Simulation summary

bare Mo(110) vs. amorphous Si₃N₄ (4.3 nm⁻² NH₂, 4.3 nm⁻² NH), initial uptake of MoO2Cl2 after the inhibitor CF3COOH (100 Pa; a full layer wherever it stays), precursor partial pressure 10 Pa by transition-state theory on r²SCAN+rVV10 (no better than guessing on published processes) (remark: this method missed its lab check on sticking probabilities; first steps on ideal surfaces, not a film's selectivity; one patch of a glass that a learned potential made; the limits are for a further step that takes 1 s or no time; the slab has a lower form; this approach missed its lab check on selectivity; uptake on Mo(110) is rough; uptake on Si3N4 may be too high) -> log10 uptake-rate ratio, Mo(110) over Si₃N₄, at 250 °C (lower bound) 6.9, log10 uptake-rate ratio, Mo(110) over Si₃N₄, at 400 °C (lower bound) 2.3, upper end of the range of log10(rate on Mo(110) / rate on Si₃N₄) for uptake at 250 °C 9.9, upper end of the range of log10(rate on Mo(110) / rate on Si₃N₄) for uptake at 400 °C 8.7
scandium trialuminide(110) surface (space group Pm-3m, no. 221), L12 structure, 17.3 Å slab, relaxed in the 1×1 cell, cut between atomic planes 1.44 Å apart, with Al and Sc outermost on one side and Al on the other, on the side cut with Al outermost, for the Al atom 1.19 Å below the outermost atom by r2SCAN meta-GGA -> out-of-plane displacement Δz from the bulk site (positive outward) 0.21 angstrom, lateral atomic relaxation from the bulk-truncated position 0.00 angstrom, q_Bader -0.11 e, d_min(Al-Al) 2.736 angstrom
F at the asymmetric 31° grain boundary (-5 -3 4)/(-3 2 1) in θ-CuAl2, energetically lowest configuration sampled, 3.63 solute atoms per square nanometre by RPBE (remark: not checked against measurements; the solute changed the boundary's structure; may depend on the cell's size) -> ⟨E_seg⟩ per solute atom (from its most stable bulk CuAl₂ site, negative if bound) -0.63 eV
Mn at the coincidence interface of Cu(111) with bcc Ta(110), one solute atom per 0.78 nm², matched at 14:10 surface cells, rotated by 10.2°, Ta strained by 3.1% and -2.7% by DFT (PBEsol) (remark: the same calculation in r2SCAN missed its lab check; an idealized interface, with no sites tried inside the Ta; the conductor would break within itself first) -> Rice-Wang strengthening energy per solute atom (positive = strengthening, negative = embrittling), solute remaining on the Cu surface 0.28 eV
zinc blende aluminium arsenide (space group F-43m, no. 216), complex formed by a substitutional C impurity at the As site and interstitial H (C_As–Hᵢ), most stable geometry for each charge state by DD-r²SCAN (remark: not checked against measurements) -> relaxation volume in charge state -2 with the Fermi level at the valence band maximum -24.2 Å3, relaxation volume ΔV_rel of the -2 charge state, Fermi energy at the conduction band edge -18.3 Å3, lowest (most negative or least positive) strain derivative of the formation energy among defect orientations, (001) biaxial tension, charge state -2, Fermi level at the valence band maximum 112 meV/%, maximum dE_f/dε over defect orientations for biaxial tensile strain in the (001) plane, q = -2, E_F at the VBM 130 meV/%, strain sensitivity of the defect formation energy under [110] uniaxial tensile stress, signed minimum over orientations (q = -2, Fermi level at VBM) 50 meV/%, max. dE_f/dε over orientations (uniaxial stress ∥ [110], tensile ε > 0, q = -2, E_F = E_VBM) 64 meV/%
monoclinic Hf₀.₅Zr₀.₅O₂, space group P21/c, doped with yttrium (12.5% of cation sites) and containing 3.12% compensating oxygen vacancies, 0% biaxial strain relative to the polar phase's (001) plane, lowest-energy orientation for this phase, one Hf₁₄Zr₁₄Y₄O₆₂ SQS cell by r2SCAN meta-GGA (remark: not checked against measurements) -> min(a_pc, b_pc, c_pc) 5.090 angstrom, intermediate pseudocubic lattice constant 5.273 angstrom, long-axis lattice parameter of the pseudocubic cell 5.334 angstrom
Si–Si bond-breaking reaction in H2O solution between the OH⁻ anion and a corner SiH-Si unit of the H-saturated Si10 cage representing a silicon (111) facet, explicit solvation by 3 extra waters, 1 molar etchant, direct channel, not via an adduct by LC-ωPBE-D3(BJ)/SMD//B3LYP-D4 (remark: this method missed its lab check) -> Gibbs free energy of the reactant complex relative to the separated reactants at 25 °C 30.2 kJ/mol, free-energy barrier from the infinitely separated reactants to the first TS at 25 °C (Si–O bond formation, Si–Si bond rupture and H transfer) 77.1 kJ/mol, G(intermediate) − G(separated reactants) at 25 °C (bond broken, new group on the center) 47.8 kJ/mol, G(TS2) − G(separated reactants) for H transfer at 25 °C 76.2 kJ/mol, Gibbs free energy of the product complex relative to the separated reactants at 25 °C -32.6 kJ/mol
wurtzite GaN(0001) film sandwiched between N-terminated TiN(111) electrodes under short-circuit conditions, monodomain ferroelectric 8 cation layers thick, rocksalt-structured TiN strained to be commensurate with it, sharp interfaces by r²SCAN+rVV10 (remark: not checked against measurements) -> minor principal strain imposed on the electrode to fit the film (positive in tension) 6.6 %, maximum principal strain of the electrode matched to the film (tensile positive) 6.6 %
Ge-doped Si (Fd-3m, 7.7×10²⁰ cm⁻³, 1.56 at.% substitutional Ge), periodically repeated neutral dopants, lattice constants fixed at the undoped r2SCAN values, no SOC by r2SCAN meta-GGA (remark: not checked against measurements) -> doping-induced valence band edge shift (aligned at the host cores) 0.009 eV, Bloch character retained by the valence band edge 100 %, atom-projected weight of Ge at the valence band edge E_V 2.5 %, shift of the conduction band minimum on doping, referenced to the host atomic cores 0.003 eV, spectral weight P_Km(k) of the conduction band edge state 99 %, CBM weight on Ge 1.9 %
ion-pair production in the gas phase (e + YCl₃ → YCl₂⁺ + Cl⁻ + e) by B2GP-PLYP-D3(BJ)//ωB97X-D3(BJ) (remark: not checked against measurements) -> thermodynamic threshold (T = 0 K) 8.35 eV
isolated slab with 4 metal-atom layers built from bulk ferroelectric Pca21 HfO₂ in the (101) orientation, polar along c, each face carrying 3 H₂O per 36 Å² cell, with 1 H⁺ fewer on the positive face and 1 more on the negative face by PBEsol on r²SCAN+rVV10 geometries (remark: not checked against measurements) -> specific surface energy (mean of both faces, relative to the crystal and free H2O at 0 K) -0.2 J/m2, relative energy ΔE taking the bulk m-phase (P21/c) and isolated H₂O at 0 K as zero -40.4 meV per cation, bulk energy difference ΔE, parent phase minus monoclinic (P21/c) phase 60.0 meV per cation, H₂O adsorption energy per cell relative to the bare film (negative = favorable) -9.016 eV
magnesia (space group Fm-3m, no. 225), substitutional Ag impurity at the Mg site (Ag_Mg), charge state -1, free-carrier scattering neglected, defect concentration 1 × 10²⁰ cm⁻³ by PBEsol (partly with r²SCAN force constants) + T-matrix and Boltzmann transport (remark: the same calculation in r2SCAN missed its lab check on dopants that give free carriers; the defect's scattering is probably a little low) -> κ_L reduction at 300 K 26 %, 1/κ_defective − 1/κ_pristine at 300 K 6.6 m K/kW
a-SiO₂ with OH:Si = 1:6 (Si₃₆O₇₅H₆ cell), one Xe atom, at the bottleneck of one cell, in a ring of 9 Si and 9 O atoms, centered 0.57 Å from the nearest atom of the unperturbed glass, shortest contact Xe–H 2.67 Å by r²SCAN+rVV10 (remark: the glass is a bond-switching model) -> site-to-site jump distance across the barrier 6.5 angstrom, maximum net displacement of a glass atom in the jump over the barrier 1.1 angstrom, E_TS − E(shallower site) for that single hop at coarser settings 2.58 eV, activation energy for that single hop out of the deeper well (coarser computational settings) 2.83 eV
gaseous Mo(vinyl)F5⁻, doublet, anion of: pentafluoro(vinyl)molybdenum by ωB97X-D3(BJ) -> ∠(F–Mo–F)_max 171 degrees
amorphous Ga-Zn-O with Ga:Zn = 1:2, Ga atom (bonded to 4 O; 3.32 Å from the defect) at interstitial H (charge -1; as H on metal; nearest metals Zn at 1.6 Å, Zn at 1.8 Å, Zn at 2.8 Å, Zn at 3.2 Å and Ga at 3.3 Å) by HSE06 on r²SCAN geometries (remark: such values missed their lab check; a learned potential made the glass; usually not the lowest form at this charge; includes a lasting rearrangement of the glass) -> gallium-71 quadrupolar coupling C_Q 24.1 MHz
dissociative electron capture by gaseous SeCl₃ to give SeCl₂⁻ and atomic chlorine by B2GP-PLYP-D3(BJ)//ωB97X-D3(BJ) (remark: not checked against measurements) -> thermodynamic threshold (T = 0 K) -1.40 eV